Computed values

Q: What does mBEEF give for FeNi$_{5}$P (P4/mmm)?
A: The density of states within about 0.4 eV of the Fermi level is 0.488 states/eV per atom, the spin polarisation near the Fermi level is -34.08 % and the largest spin moment on one atom is 3.361 μB.

Task: estimate the optB86b-vdW result for a Cu atom occupying a Ni lattice site in V$_{2}$NiSi$_{2}$ (C2/m) (1 in every 6 substituted).
Answer: density of states within about 0.4 eV of the Fermi level 0.679 states/eV per atom

Q: What does DFT-PBEsol give for Sr$_{8}$AsP$_{5}$ (I$\bar{4}$)?
A: The density of states within about 0.4 eV of the Fermi level is 0.833 states/eV per atom, the shear modulus (Hill average) is 22.96 GPa, the Young's modulus (Hill average) is 58.44 GPa, the elastic constant C11 is 87.15 GPa, the elastic constant C12 is 20.18 GPa and the elastic constant C13 is 20.22 GPa.

Task: estimate the DFT (LDA) result for Sn$_{3}$SiGe$_{4}$ (Pmm2).
Answer: density of states within about 0.4 eV of the Fermi level 0.096 states/eV per atom

Q: What does DFT-PBEsol give for a neutral Ir vacancy in VFeIrRh (I-4m2) (32-atom cell) (remark: doubtful)?
A: The density of states within about 0.4 eV of the Fermi level is 0.960 states/eV per atom, the net spin moment of the cell is 0.001 μB and the largest spin moment on one atom is 2.423 μB.

Task: estimate the r2SCAN+SOC result for Sn substituting for Mg (next to 1 Mg, 3 Ru and 12 Zn) in Mg3RuZn8 (P3m1) (1 in 9).
Answer: density of states within about 0.4 eV of the Fermi level 0.246 states/eV per atom

Q: What does DFT-HSE06 give for a Sn atom occupying a Bi lattice site (9-fold site) in Sr$_{2}$Bi$_{3}$ (C2/m) (1 in every 15 substituted)?
A: The density of states within about 0.4 eV of the Fermi level is 0.344 states/eV per atom.

Task: estimate the DFT-r2SCAN result for rock-salt TiN (Fm-3m).
Answer: density of states within about 0.4 eV of the Fermi level 0.410 states/eV per atom

Task: estimate the DFT (LDA) result for a Fe atom occupying a Ge lattice site in A15 niobium-germanium (1 in every 8 substituted).
Answer: density of states within about 0.4 eV of the Fermi level 1.032 states/eV per atom

Task: estimate the TM result for a Se atom occupying a N lattice site in TiZrCN (R3m) (1 in every 7 substituted).
Answer: density of states within about 0.4 eV of the Fermi level 0.317 states/eV per atom

Q: What does HISS+SOC give for H substituting for O in IrO2 (Pa-3) (12.5% H)?
A: The density of states within about 0.4 eV of the Fermi level is 0.239 states/eV per atom.

Q: What does DFT-PBEsol give for AgIn$_{3}$Sn$_{2}$S$_{8}$ (R3m)?
A: The density of states within about 0.4 eV of the Fermi level is 0.145 states/eV per atom.

Q: What does DFT (LDA) give for a Si atom occupying a S lattice site in 2H-niobium disulfide (P6$_{3}$/mmc) (1 in every 16 substituted)?
A: The density of states within about 0.4 eV of the Fermi level is 0.495 states/eV per atom.

Task: estimate the DFT-r2SCAN result for Mn$_{4}$Co$_{5}$Cu$_{3}$Al$_{4}$ (P$\bar{4}$3m).
Answer: density of states within about 0.4 eV of the Fermi level 0.354 states/eV per atom, spin polarisation near the Fermi level -4.58 % and largest spin moment on one atom 3.450 μB

Task: estimate the optPBE-vdW result for a Zr atom occupying a Sc lattice site in ScIrGa$_{2}$ (P2$_{1}$/m) (1 in every 8 substituted).
Answer: density of states within about 0.4 eV of the Fermi level 0.570 states/eV per atom

Task: estimate the DFT-r2SCAN result for a substitutional Ru impurity in rhodium (1 in every 27 substituted).
Answer: density of states within about 0.4 eV of the Fermi level 1.304 states/eV per atom

Q: What does r2SCAN+SOC give for a neutral Pd interstitial in LaPdCd (P31m) (27-atom host supercell)?
A: The density of states within about 0.4 eV of the Fermi level is 0.632 states/eV per atom.

Task: estimate the r2SCAN+D3(BJ) result for an I atom occupying a Se lattice site (site 1 of 4) in 4H(a)-tantalum diselenide (1 in every 24 substituted).
Answer: density of states within about 0.4 eV of the Fermi level 0.615 states/eV per atom

Task: estimate the DFT-r2SCAN result for a Pb atom occupying a Si lattice site (site 1 of 7) in Sn$_{4}$Ge$_{5}$Si$_{7}$ (Cm) (1 in every 14 substituted).
Answer: density of states within about 0.4 eV of the Fermi level 0.068 states/eV per atom

Q: What does r2SCAN+rVV10 give for a Ga atom occupying a Zn lattice site in Y$_{2}$Co$_{2}$Zn (P4/mbm) (1 in every 6 substituted)?
A: The density of states within about 0.4 eV of the Fermi level is 0.800 states/eV per atom, the spin polarisation near the Fermi level is -32.68 %, the net spin moment of the cell is 12.54 μB and the largest spin moment on one atom is 1.517 μB.

Task: estimate the HSEsol result for a Sn atom occupying a Bi lattice site in CsKPb$_{2}$Bi$_{2}$ (Cm) (1 in every 12 substituted).
Answer: density of states within about 0.4 eV of the Fermi level 0.148 states/eV per atom

Q: What does DFT (LDA) give for Te substituting for Se in Sc5Se4S (I4/m) (1 in 12)?
A: The density of states within about 0.4 eV of the Fermi level is 0.540 states/eV per atom.

Q: What does rev-vdW-DF2 give for a S atom occupying a Se lattice site in Zr$_{5}$Sb$_{3}$Se (P6$_{3}$/mcm) (1 in every 4 substituted)?
A: The density of states within about 0.4 eV of the Fermi level is 0.579 states/eV per atom.

Task: estimate the SOGGA result for a neutral Ne interstitial in HfZr6In (P-6m2) (24-atom cell).
Answer: density of states within about 0.4 eV of the Fermi level 0.985 states/eV per atom

Q: What does r2SCAN+D3(BJ) give for a Bi atom occupying a S lattice site (site 5 of 7) in Ta$_{2}$W$_{2}$S$_{7}$Te (P3m1) (1 in every 21 substituted)?
A: The density of states within about 0.4 eV of the Fermi level is 0.296 states/eV per atom.

Task: estimate the DFT (LDA) result for a neutral N interstitial defect in Rh$_{2}$CuGe (Fm$\bar{3}$m) (32-atom host supercell).
Answer: density of states within about 0.4 eV of the Fermi level 0.420 states/eV per atom

Task: estimate the WC result for Fe$_{2}$Co$_{3}$PtNi$_{2}$ (Cmmm).
Answer: density of states within about 0.4 eV of the Fermi level 0.922 states/eV per atom, spin polarisation near the Fermi level -46.15 % and largest spin moment on one atom 2.797 μB

Task: estimate the optB88-vdW result for Ru$_{2}$Si (Pnma).
Answer: density of states within about 0.4 eV of the Fermi level 0.801 states/eV per atom

Task: estimate the AM05 result for a neutral In vacancy in Ta$_{3}$InB$_{2}$ (P6$_{3}$/mmc) (36-atom host supercell).
Answer: density of states within about 0.4 eV of the Fermi level 0.414 states/eV per atom

Task: estimate the DFT-HSE06 result for a neutral N interstitial in Y$_{8}$NSe$_{3}$S$_{3}$ (R$\bar{3}$m) (30-atom host supercell).
Answer: density of states within about 0.4 eV of the Fermi level 0.343 states/eV per atom

Q: What does DFT-PBEsol give for a Cd atom occupying a Mg lattice site in CaMgSn (Pnma) (doped with 12.5% cadmium)?
A: The density of states within about 0.4 eV of the Fermi level is 0.201 states/eV per atom.

Q: What does SCAN+rVV10 give for HfTa$_{2}$Nb$_{5}$N$_{8}$ (P1) (remark: doubtful: the average over energy may be far from the value at the Fermi level itself, and can even change the other way)?
A: The density of states within about 0.4 eV of the Fermi level is 0.244 states/eV per atom.